PBEsol gives ordered Ba0.5Ca0.5O [P-6m2, no. 187] an a of 3.536 Å, a c-axis length of 6.240 Å, a ρ of 5.147 g/cm³ and an average nearest-neighbor distance of 2.526 Å.
In experiments on Al1 O3 Sc1 (perovskite, Pnma), the shear modulus is 140 GPa (isotropic aggregate). SevenNet-l3i5+D3(BJ) (machine-learned potential) predicts that Al1 O3 Sc1 [R3c, no. 161] has a G_Hill of 98.87 GPa, an E_VRH of 253.5 GPa, a C11 of 372.3 GPa, a C12 of 174.8 GPa, a C13 of 112.0 GPa and a C33 of 254.8 GPa.
PET-OMAD-S (machine-learned potential) gives SnWS4 [Imma] (+0.5% biaxial strain in the (001) plane) a strain energy E_s of 0.252 meV atom⁻¹ and an average in-plane stress (tensile positive) of 0.361 GPa.
WC predicts that NbW2Mo [P4mm] has a mean density of states in a window of roughly ±0.2 eV centred on E_F of 0.452 states/eV per atom and a ⟨v_F⟩ of 7.388 10⁵ m/s.
PBE predicts that Sc2InGaN4 [I4/mmm] (+3% biaxial strain in the (001) plane) has a calculated VBM–CBM gap of 0.2 eV.
MS2 gives Al3 As2 B1 P2 [Pmm2, no. 25] a m_h* (harmonic average over directions) of 0.332 m_e.
r2SCAN+rVV10 gives Se1 Sn1 [P6_3mc, no. 186] a total energy with respect to the Pnma structure of 209.1 meV atom⁻¹.
MACE-MPA-0 (machine-learned potential) gives Ge2 Hf1 Nb1 O8 [I-4, no. 82] a mean atomic volume of 10 Å³/atom.
LDA predicts that O6 Ru1 Sr2 Zr1 [P4/mcc, no. 124] has an enthalpy of formation of -2.9 eV atom⁻¹.
rVV10 gives Ge1 Sc4 Te7 [P-3m1, no. 164] a minimum optical phonon frequency ω_min at the Γ point (imaginary modes negative) of 16.20 1/cm.
GLLB-SC predicts that Cd1 S6 Si2 Zn1 [R3, no. 146] (+3.38% shear strain between [11-20] and [1-100]) has an electron effective mass m* of 0.65 m_e.
r2SCANh gives half-Heusler TiPtGe [F-43m, no. 216] (+1.6% uniaxial strain along [001]) a calculated VBM–CBM gap of 1.6 eV.